LiIr2Al(2 1 0) surface [Fm-3m, cubic]
functional: r2SCAN
surface energy γ: 2.31 J m⁻²

CaIF [P4/nmm, tetragonal]
functional: r2SCAN
optical dielectric constant calculated with r2SCAN: 3.40

thorium nitride chloride [P4/nmm, tetragonal]
functional: vdW-DF-cx
magnetic moment: 0.00 μB/atom

rock-salt strontium oxide [Fm-3m, cubic]
functional: LDA
crystal density: 5.30 g/cm3
experiment: density 5.1 g/cm³ (rock-salt)

NaLi2Au2 [P4/mbm, tetragonal]
functional: r2SCAN
crystal density: 8.33 g/cm3
cohesive energy: 2.67 eV atom⁻¹
electronic density of states at the Fermi level N(E_F): 0.272 per eV per atom

Pd2Pt2Te [Cmcm, orthorhombic]
functional: r2SCAN
magnetic moment: 0.00 μB/atom

platinum digermanide(0 1 1) surface [Pnnm, orthorhombic]
functional: PBE
surface energy γ: 0.89 J m⁻²

surface of H2N–Si–O–Si(O)–H dimers (strain ε = +1.5%)
functional: VASP (PBE, initial state)
O 1s BE shift: -0.31 eV
N 1s BE shift: -0.47 eV
Si(2p) core-electron binding energy shift at the left atom: 0.49 eV
Si 2p XPS shift of the right-hand atom: 0.51 eV